DFT results

We ran r²SCAN + transition-state theory with r²SCAN vibrations on the Cu vacancy on Al-terminated θ-CuAl2(211) (bulk-truncated surface, most stable termination) (remark: this method missed its lab check on pure metals' adatoms; its lowest form is Al vacancy plus Al on Cu's site; a lower path may exist; this ideal face wouldn't be stable in equilibrium) and found that its log10 of the defect's own diffusion coefficient in cm²/s at 300 °C (along [-111]) is -17.2, its log10 of the surface mass-transport diffusivity δD in cm³/s at 100 °C (along [-111], stoichiometric crystal) is -39.4, its log10 of the surface mass-transport diffusivity δD in cm³/s at 300 °C (along [-111], stoichiometric crystal) is -28.6 and its log10 of the surface mass-transport diffusivity δD in cm³/s at 400 °C (along [-111], stoichiometric crystal) is -25.7.
When the reaction Hf(NMe2)4 → Hf(NMe2)3* + NMe2* (Hf(NMe2)4 = tetrakis(dimethylamido)hafnium) at a full inhibitor layer of (dimethylamino)trimethylsilane (bound by SiMe3(NMe2) + H* → SiC3H9* + C2H7N; 2.7 per nm²), less one molecule per cell, on amorphous MoO3 with 4.1 OH per nm² (a model of molybdenum's native oxide) (1.46 nm² cell, gas at 10 Pa) is calculated with transition-state theory on r²SCAN+rVV10 (remark: not checked against measurements; from a constrained structure, not a true saddle; one patch of a glass that a learned potential made; with estimated vibrations), the log10 of the prefactor of the reaction from the adsorbed state in s⁻¹ (250 °C) is 10.8 and the log10 of the rate constant of the reaction from the adsorbed state in s⁻¹ (250 °C) is 0.7.
When the gas-phase ion-pair formation e⁻ + TiCpF3 → TiCpF2⁺ + F⁻ + e⁻ is calculated with ωB97M-V//ωB97X-D3(BJ) (remark: not checked against measurements), the thermochemical threshold energy at 0 K is 9.67 eV.
When an O atom (bonded to 4 Zn; 3.47 Å from the defect) at an O vacancy (charge +2; the missing O was bonded to 4 Zn; nearest metals Zn at 2.0 Å, Zn at 2.4 Å, Zn at 2.4 Å, Zn at 2.5 Å and Zn at 3.2 Å) in a-InZnO (In:Zn = 1:5) is calculated with r²SCAN (remark: such values missed their lab check; a learned potential made the glass; includes a lasting rearrangement of the glass), the quadrupole coupling C_Q of ¹⁷O is 1.83 MHz and the field-gradient asymmetry η is 0.88.
We ran RPBE//rev-vdW-DF2 on AlH(iPr-amd) adsorbed on Al/Co-terminated CoAl(110) (iPr-amd: N,N'-diisopropylacetamidinate) (remark: the same calculation in rev-vdW-DF2 missed its lab check) and found that its formation energy (against Al(s), CH4(g), NH3(g) and H2(g)) is 5.94 eV.
When HfRh3 (space group Pm-3m) (r2SCAN structure) is calculated with r²SCAN + Boltzmann transport with a constant relaxation time (remark: this method missed its lab check on Hall coefficients for a constant mean free path), the ordinary weak-field Hall coefficient at 295 K (negative if electron-like) is 1.93 ×10⁻¹⁰ m³/C.
We ran LC-ωPBE-D3(BJ)/SMD//B3LYP-D4 on the reaction of [BF2(OH)2]⁻ with HF in water to give [BF3(OH)]⁻ and H2O (solutes in molecular (undissociated) form, 1 M in pure water, implicit solvation only) (remark: ωB97M-V favors borates' fluorination far too much, to judge by measurements; the continuum hydrates HF too weakly) and found that its Gibbs energy of reaction at 25 °C is -50.6 kJ/mol.
When gaseous Rh(acac) (name: (acetylacetonato)rhodium) is calculated with ωB97M-V//ωB97X-D3(BJ) (remark: not checked against measurements; a ground state's spin is unsure; spin-contaminated), the vertical ionization energy is 7.12 eV, the adiabatic ionization energy is 6.99 eV, the vertical electron affinity is 0.27 eV, the adiabatic electron affinity is 0.54 eV and the anion vertical detachment energy is 0.61 eV.
When Be-substituted rocksalt MgO (8 Be_Mg per 16-f.u. cell) (disorder modeled by one quasirandom supercell at zero stress) is calculated with r²SCAN+rVV10 (remark: not checked against measurements; the rock-salt cell is probably only metastable), the energy relative to 0.5 rock-salt MgO + 0.5 wurtzite BeO is 474.1 meV per formula unit.
When N2O adsorbed on α-cristobalite SiO2(101) with 4.9 Si-CH3 per nm² (coverage 0.61 per nm², reacted: CH3N2O (with CH3 from the surface, on Si)) is calculated with RPBE-D3//r²SCAN+rVV10 (remark: not checked against measurements; other products may be lower), the reactive adsorption energy from the gas (negative if exothermic) is -0.19 eV.
We ran rev-vdW-DF2 with spin-orbit coupling on 4L-MoSe2 in the AbA-BcB-AbA-BcB configuration (atomic planes listed from the bottom, A/B/C for anions and a/b/c for cations) (remark: not checked against measurements) and found that its share of the conduction band minimum on layer 1 from the bottom is 15 %, its share of the conduction band minimum on layer 2 from the bottom is 30 %, its share of the conduction band minimum on layer 3 from the bottom is 41 % and its share of the conduction band minimum on layer 4 from the bottom is 14 %.
We ran r²SCAN on the Σ3 (55-4)/(-1-18) ATGB with a [1-10] tilt axis in bcc-W and found that its radius of the largest interstitial hole, to the nearest nucleus is 2.15 Å.
When the aqueous half-reaction [Co(OH)3(H2O)3] + e⁻ ⇌ [Co(OH)3(H2O)]⁻ + 2 H2O is calculated with LC-ωPBE-D3(BJ)/SMD//B3LYP-D4 with no outer waters and a literature proton hydration energy (remark: the same calculation in ωB97M-V/SMD missed its lab check; the method's mean absolute error on like measurements is 0.44 V), the standard reduction potential vs SHE is 1.06 V.
When SiI3CH3(ads) → SiI2CH3(ads) + I(ads) on Si-terminated C54-phase TiSi2(111) is calculated with rev-vdW-DF2 (remark: not checked against measurements), the reaction energy (each species adsorbed separately) is -1.05 eV.
When the reaction dmap* → CH3N(CH3)CHCH(CH3)O* + H* on Ni/Si-terminated NiSi(111) (dmap: 1-dimethylamino-2-propoxide) is calculated with rev-vdW-DF2 (remark: not checked against measurements), the reaction energy (each species adsorbed separately) is -0.31 eV.
When an O_P center in zinc-blende boron phosphide (q = +1, defect density 1×10²⁰ cm⁻³, without phonon-carrier scattering) is calculated with r²SCAN + T-matrix and Boltzmann transport (remark: this method missed its lab check on dopants that give free carriers), the lattice thermal conductivity at 300 K (with only the defect's mass change) is 390 W/(m K) and the lattice thermal conductivity at 300 K (with only the defect's force-constant change) is 197 W/(m K).
We ran r²SCAN+rVV10 on the N_Se–V_Se complex with the vacancy across the layer in free-standing monolayer 2H-WSe2 and found that its most stable charge with Fermi level in mid gap is 0.00 e.
When rutile-type TiO2 with 2 substitutional Al on the Ti sublattice and 1 vacancy on the O sublattice per 8-formula-unit cell (lowest arrangement found, (101) film strained 50% of the way to the lattice of IrO2, space group P1) is calculated with DFT-LDA (remark: not checked against measurements), the calculated band gap is 2.14 eV.
When the gas-phase reaction NbCl4Br → NbCl4 + Br is calculated with a collision-limit estimate on PBE0-D3(BJ) (remark: not checked against measurements), the log10 of an upper bound on the high-pressure rate constant in s⁻¹ (200 °C) is -7.0, the log10 of an upper bound on the high-pressure rate constant in s⁻¹ (300 °C) is -2.9 and the log10 of an upper bound on the high-pressure rate constant in s⁻¹ (400 °C) is 0.0.
When an Au_Hf center in cubic hafnium nitride (space group Fm-3m) (element-rich limits at μi = μi(pure element) or where a vacancy formation energy reaches zero, other compounds neglected) is calculated with optB86b-vdW on r²SCAN geometries (remark: not checked against measurements), the solution energy (Hf-rich, Au from bulk Au) is 5.68 eV and the solution energy (N-rich, Au from bulk Au) is 4.03 eV.
We ran r²SCAN ΔSCF on N on O's site in β-Ga2O3 (space group C2/m) (charge +1, on the O site with 3 Ga at 1.84 to 1.94 Å, atom: Ga with 3 O at 1.83 to 1.87 Å and 1 N at 1.96 Å, 2.0 Å from the defect) (remark: such values missed their lab check, which had only other elements) and found that its core-level Ga 2p binding-energy shift (relative to the same site in the perfect crystal) is 0.40 eV, its core-level Ga 2p binding-energy shift (relative to the mean over Ga's sites in the perfect crystal) is 0.45 eV, its initial-state part of the Ga 2p shift (relative to the same site in the perfect crystal) is 0.54 eV and its final-state (screening) part of the Ga 2p shift (relative to the same site in the perfect crystal) is -0.14 eV.
We ran r²SCAN on a freestanding (100) thin film (t = 1.29 nm) of cubic nickel monoaluminide (space group Pm-3m) (9 atomic layers thick, Al-terminated top and bottom, top side covered with 6.1 ordered N adatoms per nm², current in the [010] direction at 300 K) (remark: not checked against measurements) and found that its ballistic conductance per width (Fermi level shifted by -0.2 eV) is 13.6 G₀/nm, its ballistic conductance per width (Fermi level shifted by -0.1 eV) is 13.3 G₀/nm, its ballistic conductance per width (Fermi level shifted by +0.1 eV) is 13.8 G₀/nm and its ballistic conductance per width (Fermi level shifted by +0.2 eV) is 13.8 G₀/nm.
We ran rev-vdW-DF2 on NH2 adsorbed on NH-precovered Ir(111) with 7.8 NH per nm² (surface cell area 1.03 nm²) and found that its shortest bond from adsorbate N to surface Ir is 2.06 Å and its N-H bond length within the adsorbate is 1.03 Å.
We ran a collision-limit estimate on ωB97M-V//PBE0-D3(BJ) on the gas-phase reaction Ge(NMe2)(OiPr)3 → Ge(NMe2)(OiPr)2 + OiPr (remark: not checked against measurements) and found that its log10 of an upper bound on the high-pressure rate constant in s⁻¹ (200 °C) is -21.5, its log10 of an upper bound on the high-pressure rate constant in s⁻¹ (300 °C) is -14.1 and its log10 of an upper bound on the high-pressure rate constant in s⁻¹ (400 °C) is -8.9.
We ran r²SCAN on the Σ37 (610)[001] symmetric tilt grain boundary in fcc Rh (remark: not checked against measurements) and found that its work of separation is 3.96 J/m².
When a capacitor at V = 0 (film: wurtzite Al0.67Sc0.33N (0001), both electrodes: TaC (111) with C termination) (8 cation layers, ordered alloy whose minority cations form zigzag chains, rocksalt TaC pseudomorphic to the film, single ferroelectric domain, abrupt junctions) is calculated with PBEsol with a finer k-mesh on r²SCAN+rVV10 geometries (remark: the same calculation in r2SCAN+rVV10 missed its lab check; includes any change in the interface's bonding), the change in the electron barrier on polarization switching (pointing away from the electrode minus toward it) is -0.39 eV.
We ran HSE on an As_Al center in wurtzite aluminum nitride (space group P6_3mc) (charge +1, spin 1/2, about Cs symmetry, nucleus: Al with 4 N at 1.87 to 1.89 Å, 1.88 Å from the atom with the most spin, mean of 2 alike) (remark: this charge is never the stable one) and found that its quadrupole coupling eQVzz/h of ²⁷Al is -2.88 MHz, its field-gradient asymmetry η is 0.58, its net spin on the atom (in its Voronoi cell) is 0.005 electrons, its net s spin on the atom (in its PAW sphere) is -0.001 electrons and its net d spin on the atom (in its PAW sphere) is 0.002 electrons.
We ran r²SCAN+rVV10 with HSE06 band edges on an Au_i center in cubic indium phosphide (space group F-43m) (remark: a lower state may be missing) and found that its highest stable charge is 1 e and its lowest stable charge is 0.00 e.
We ran DD-r²SCAN on a Re_Ga center in wurtzite gallium nitride (space group P6_3mc) (spin state with total moment 0 μB for defect charge +4 and 1 μB for defect charge +3) (remark: an unsure charge correction; such values missed their lab check) and found that its emission width at 0 K (electron capture at charge +4) is 0.45 eV.
We ran HSE06 on r²SCAN geometries on an O atom (bonded to 3 Ga; to 2 Ga and 1 Zn without the defect; 3.87 Å from the defect) at an O vacancy holding one H (charge +1; as H on metal; the missing O was bonded to 2 Ga and 1 Zn; nearest metals Ga at 1.9 Å, Ga at 2.0 Å, Ga at 3.2 Å, Ga at 3.3 Å and Zn at 3.5 Å) in a-GaZnO (Ga:Zn = 5:1) (remark: such values missed their lab check; a learned potential made the glass) and found that its quadrupole coupling C_Q of ¹⁷O is 5.52 MHz.
We ran GGA-PBEsol on B at the (11-22)[1-100] symmetric tilt grain boundary in hcp Ru (one solute atom per 0.95 nm²) (remark: only its sign in r2SCAN was checked against measurements) and found that its Rice-Wang change in the work of separation per solute atom (negative if embrittling) (solute at its most stable site on either fracture surface) is -0.37 eV.
We ran optB86b-vdW on a bilayer of α-In2Se3 (fourfold side down) midway between AbBcA BcCaB and AbBcA CaAbC stacking (atomic planes listed from the bottom, A/B/C for anions and a/b/c for cations) (remark: not checked against measurements; rough, as the gap is nearly or fully closed; a layer's own planes slip at some shifts, so it may keep its form only by symmetry) and found that its electrostatic potential step (vacuum above minus below) is -1914.2 mV.